With r²SCAN, with independent particles, we obtain for B2 terbium bismuthide a film's extinction coefficient k at 193 nm of 1.80 and a film's refractive index n at 193 nm of 1.04.

Calculations on NdZnBi2 [No. 129] with r²SCAN+rVV10, with independent particles yield a film's extinction coefficient k at 193 nm of 2.02 and a film's refractive index n at 193 nm of 0.93.

With r²SCAN, with independent particles, we obtain for Fe6CoSi [No. 166] a film's extinction coefficient k at 193 nm of 1.74 and a film's refractive index n at 193 nm of 1.51.

Calculations on rock salt strontia with r²SCAN with the gap of HSE06, with independent particles yield a film's extinction coefficient k at 193 nm of 0.44 and a film's refractive index n at 193 nm of 2.15.

With r²SCAN, with independent particles, we obtain for In3GaSb4 [P-43m] a film's extinction coefficient k at 193 nm of 2.19 and a film's refractive index n at 193 nm of 0.66.

With r²SCAN, with independent particles, we obtain for LiTl [No. 227] a film's extinction coefficient k at 193 nm of 1.62, a film's refractive index n at 193 nm of 0.42 and a thickness for an optical density of 3 at 193 nm of 74 nm.

With r²SCAN, with independent particles, we obtain for Fe5Ge [P-3m1] a film's extinction coefficient k at 193 nm of 1.67 and a film's refractive index n at 193 nm of 1.74.

With r²SCAN+rVV10 with the gap of HSE06, with independent particles, we obtain for NaErTe2 [R-3m] a film's extinction coefficient k at 193 nm of 2.01 and a film's refractive index n at 193 nm of 2.18.

With r²SCAN, with independent particles, we obtain for CuHg3Se4 [No. 121] a film's extinction coefficient k at 193 nm of 1.33 and a film's refractive index n at 193 nm of 1.95.

Calculations on DyHg6 [P4/mmm] with r²SCAN, with independent particles yield a film's extinction coefficient k at 193 nm of 1.37 and a film's refractive index n at 193 nm of 0.75.

With r²SCAN, with independent particles, we obtain for VFe [No. 227] a film's extinction coefficient k at 193 nm of 2.16 and a film's refractive index n at 193 nm of 0.90.

With r²SCAN, with independent particles, we obtain for MnCo7 [No. 139] a film's extinction coefficient k at 193 nm of 1.79 and a film's refractive index n at 193 nm of 1.26.

With r²SCAN, with independent particles, we obtain for Sr9Pb3N2 [P-3m1] a film's extinction coefficient k at 193 nm of 1.17, a film's refractive index n at 193 nm of 0.93 and a thickness for an optical density of 3 at 193 nm of 96 nm.

Calculations on Mg2B [Fm-3m] with r²SCAN, with independent particles yield a film's extinction coefficient k at 193 nm of 2.12, a film's refractive index n at 193 nm of 0.97 and a thickness for an optical density of 3 at 193 nm of 53 nm.

Calculations on WMo2 [No. 69] with r²SCAN, with independent particles yield a film's extinction coefficient k at 193 nm of 3.39, a film's refractive index n at 193 nm of 1.15 and a thickness for an optical density of 3 at 193 nm of 32 nm.

With r²SCAN, with independent particles, we obtain for ScTiN2 [No. 166] a film's extinction coefficient k at 193 nm of 1.90, a film's refractive index n at 193 nm of 2.40 and a thickness for an optical density of 3 at 193 nm of 55 nm.

With r²SCAN, with independent particles, we obtain for PrZrIr [Pnma] a film's extinction coefficient k at 193 nm of 2.30, a film's refractive index n at 193 nm of 1.11 and a thickness for an optical density of 3 at 193 nm of 49 nm.

Calculations on LaY2Pd [Pnma] with r²SCAN, with independent particles yield a film's extinction coefficient k at 193 nm of 1.49 and a film's refractive index n at 193 nm of 0.98.

Calculations on LiCa2CuN2 [No. 136] with r²SCAN+rVV10 with the gap of HSE06, with independent particles yield a film's extinction coefficient k at 193 nm of 1.50 and a film's refractive index n at 193 nm of 1.63.

With r²SCAN, with independent particles, we obtain for Sr2IrO3 [No. 71] a film's extinction coefficient k at 193 nm of 0.67, a film's refractive index n at 193 nm of 2.15 and a thickness for an optical density of 3 at 193 nm of 156 nm.

Calculations on Sb3TeS2 [No. 164] with r²SCAN+D4, with independent particles yield a film's extinction coefficient k at 193 nm of 1.63 and a film's refractive index n at 193 nm of 0.92.

With r²SCAN, with independent particles, we obtain for Y3ZrF [Pm-3m] a film's extinction coefficient k at 193 nm of 1.34 and a film's refractive index n at 193 nm of 0.77.

With r²SCAN, with independent particles, we obtain for Ba4Zn3Ga [No. 25] a film's extinction coefficient k at 193 nm of 1.25 and a film's refractive index n at 193 nm of 0.67.

Calculations on InMoO4 [Cmmm] with r²SCAN with the gap of HSE06, with independent particles yield a film's extinction coefficient k at 193 nm of 1.01, a film's refractive index n at 193 nm of 1.92 and a thickness for an optical density of 3 at 193 nm of 105 nm.